DFT results

crystal	space group	system	method	remark	electrical resistivity at 300 K [uOhm cm]	experiment
Sc5RuAl4	P4/mmm, no. 123	-	PBEsol	-	24	-
Ta3Mo	Immm, no. 71	-	PBEsol	-	12	-
CaMgAg	I4mm, no. 107	-	r²SCAN	-	15	-
YRhP	P-62m	-	r²SCAN	-	175	-
Mg2LaAg2	I4/mmm, no. 139	-	r²SCAN	-	19	-
CaTi2Ir2	I4/mmm	-	PBEsol	-	35	-
LaYPt2	Amm2	-	PBEsol	-	18	-
TaMoCN	Pmm2	-	PBEsol	doubtful	16	-
ZrCuSn	P63mc, no. 186	-	PBEsol	-	47	-
Sn2AsSe	R-3m, no. 166	-	PBEsol	-	37	-
Ti2ZrZn	P4mm, no. 99	-	r²SCAN	-	60	-
Ru2PtNi	P4mm, no. 99	-	r²SCAN	-	14	-
LaW2Al4	I4/mmm, no. 139	-	PBEsol	-	30	-
Au	Fm-3m	-	r²SCAN	-	3	resistivity 2.4 μΩ cm (fcc, 293 K)
Rh2ZnAl	Fm-3m	-	PBEsol	-	3	-
WMoGe4	C2/m	-	r²SCAN	-	26	-
PdNiIn3	P3m1	-	r²SCAN	-	8	-
Hf3Rh	Fm-3m	on the lattice of Nb3Rh	r²SCAN	-	24	-
AlZr6Sn	P-6m2, no. 187	-	PBEsol	-	73	-
CaNiCu2	R3m, no. 160	-	PBEsol	-	6	-
TiIr2Au	P4/mmm, no. 123	lattice parameters set to TiIr2Cu values	r²SCAN	-	13	-
Ti4GaSiN2	P-6m2, no. 187	-	r²SCAN	-	28	-
BaSrZn	P4/mmm, no. 123	lattice parameters set to BaCaZn values	PBEsol	-	42	-
Mg2HfZrAu4	P4/mmm	-	r²SCAN	-	27	-
LaPdGaN	P4/nmm, no. 129	-	r²SCAN	-	29	-
rutile-type IrO2	-	+1% axial strain in the [110] direction	PBEsol	-	8	unstrained IrO2 (P42/mnm): resistivity 50 μΩ cm (300 K)
W2RuPt	Pmmm, no. 47	-	r²SCAN	-	14	-
V2Pd2C	R-3m, no. 166	-	r²SCAN	-	28	-
TaAgPtNi	I-4m2, no. 119	-	PBEsol	-	58	-
IrCd2	Fm-3m	-	PBEsol	-	6	-
NbTaCN	P31m, no. 157	-	PBEsol	-	54	-
HfV5W2	I4/mmm, no. 139	-	r²SCAN	-	25	-